First-principles data

With LDA, we obtain for Al₂MgSSe₃ [#8] an E_mix (ref. MgAl₂Se₄ and MgAl₂S₄, both P4̄2m) of 4.546 meV atom⁻¹.